TaMoS4 (P-3m1), +1.6% biaxial strain in the (10-10) plane, other dimensions held by PBE+D3(BJ) -> density of states within about 0.4 eV of the Fermi level 0.317 states/eV per atom, energy relative to the unstrained cell 3.503 meV/atom, mean in-plane stress, positive in tension 2.112 GPa
SnCO4 (P4/nbm) by DFT-LDA (remark: doubtful) -> density of states within about 0.4 eV of the Fermi level 0.169 states/eV per atom
Cu2PBr (P3m1) by optB88-vdW (remark: doubtful: the k-mesh, or the interpolation on it, may be too coarse) -> density of states within about 0.4 eV of the Fermi level 0.435 states/eV per atom
W3VS7Se (P3m1), on the lattice of NbW3S7Se by DFT-LDA -> density of states within about 0.4 eV of the Fermi level 0.222 states/eV per atom
InAg5AsO6 (P312) by DFT-LDA -> density of states within about 0.4 eV of the Fermi level 0.136 states/eV per atom
HfTa6C7 (Immm) by r2SCAN meta-GGA -> density of states within about 0.4 eV of the Fermi level 0.286 states/eV per atom
Sn2GeSi (Pm) by revPBE -> density of states within about 0.4 eV of the Fermi level 0.090 states/eV per atom
filled skutterudite Fe4LaP12, +2.25% biaxial strain in the (001) plane, other dimensions held by r2SCAN+rVV10 (remark: doubtful) -> density of states within about 0.4 eV of the Fermi level 0.302 states/eV per atom
Pt3SnSSe7 (P3m1), +1.6% biaxial strain in the (0001) plane by DFT (PBE) -> density of states within about 0.4 eV of the Fermi level 0.222 states/eV per atom
V3TaO8 (Cmmm), -0.8% biaxial strain in the (100) plane by DFT (PBEsol) (remark: doubtful: the average over energy may be far from the value at the Fermi level itself, and can even change the other way) -> density of states within about 0.4 eV of the Fermi level 0.417 states/eV per atom, spin polarisation near the Fermi level 83.95 %
Pb3Ge13 (P3m1), +2.25% shear strain between [1-100] and [0001] by DFT (PBE) -> density of states within about 0.4 eV of the Fermi level 0.183 states/eV per atom, energy relative to the unstrained cell 0.975 meV/atom, shear stress 0.506 GPa
CoGe2 (Cmce), -0.5% biaxial strain in the (001) plane by LDA (VWN) -> density of states within about 0.4 eV of the Fermi level 0.413 states/eV per atom
Al6Ni5Pd (C2/m) by vdW-DF -> density of states within about 0.4 eV of the Fermi level 0.429 states/eV per atom
NbTa2TiO8 (Cmmm), at 4 GPa by PBE+U -> density of states within about 0.4 eV of the Fermi level 0.509 states/eV per atom
W5Ta5N12 (P321) by DFT (PBE) -> density of states within about 0.4 eV of the Fermi level 0.354 states/eV per atom
MoNb3Se8 (Pmm2), +1.5% biaxial strain in the (010) plane by rev-vdW-DF2 (remark: doubtful: the k-mesh, or the interpolation on it, may be too coarse) -> density of states within about 0.4 eV of the Fermi level 0.631 states/eV per atom
Be12V (I4/mmm) by DFT (PBEsol) -> density of states within about 0.4 eV of the Fermi level 0.231 states/eV per atom, spin polarisation near the Fermi level -0.94 %, largest spin moment on one atom 0.311 μB
Pb2Sb2O7 (Fd-3m) by DFT (PBE) (remark: doubtful) -> density of states within about 0.4 eV of the Fermi level 0.255 states/eV per atom
MoNbO4 (C2/m), +2.4% biaxial strain in the (010) plane, other dimensions held by r2SCAN meta-GGA -> density of states within about 0.4 eV of the Fermi level 0.258 states/eV per atom, energy relative to the unstrained cell 0.041 meV/atom, mean in-plane stress, positive in tension 3.060 GPa
NbTa3O8 (P4/mmm) by rSCAN (remark: doubtful) -> density of states within about 0.4 eV of the Fermi level 0.869 states/eV per atom
CoNi3Si8 (Pmmm), +1.5% biaxial strain in the (001) plane, other dimensions held by vdW-DF2 (remark: doubtful) -> density of states within about 0.4 eV of the Fermi level 0.212 states/eV per atom
V2Ti4ZrN7 (R3m) by r2SCAN meta-GGA -> density of states within about 0.4 eV of the Fermi level 0.517 states/eV per atom
Sn5CdSe6 (Cmm2) by rVV10 -> density of states within about 0.4 eV of the Fermi level 0.179 states/eV per atom
Hf4Co7Ge6 (Im-3m), at 5 GPa by DFT (PBEsol) (remark: doubtful: the average over energy may be far from the value at the Fermi level itself, and can even change the other way) -> density of states within about 0.4 eV of the Fermi level 0.436 states/eV per atom
Al5Mo (P6_322) by vdW-DF-C09 -> density of states within about 0.4 eV of the Fermi level 0.198 states/eV per atom
SnCd5O6 (P31m) by PBE+U -> density of states within about 0.4 eV of the Fermi level 0.106 states/eV per atom
Ga (R-3m) by r2SCAN meta-GGA -> density of states within about 0.4 eV of the Fermi level 0.230 states/eV per atom
EuYRu4Al6 (P6/mmm), +1.5% shear strain between [1-100] and [0001] by DFT (PBEsol) -> density of states within about 0.4 eV of the Fermi level 1.074 states/eV per atom, spin polarisation near the Fermi level 25.60 %, largest spin moment on one atom 6.423 μB, energy relative to the unstrained cell 0.847 meV/atom, shear stress 1.066 GPa
ScFe3Mn3Sn6 (P6mm), +1.5% biaxial strain in the (0001) plane by DFT (PBE) (remark: doubtful: the average over energy may be far from the value at the Fermi level itself, and can even change the other way) -> density of states within about 0.4 eV of the Fermi level 0.709 states/eV per atom
NbTaC2 (P-6), on the lattice of TaNbN2 by DFT (PBE) -> density of states within about 0.4 eV of the Fermi level 0.529 states/eV per atom
Pd3LaN2I2 (Cc) by BLYP -> density of states within about 0.4 eV of the Fermi level 0.444 states/eV per atom
MoW3Te8 (Pm), at 2 GPa by PBE+D3(BJ) -> density of states within about 0.4 eV of the Fermi level 0.312 states/eV per atom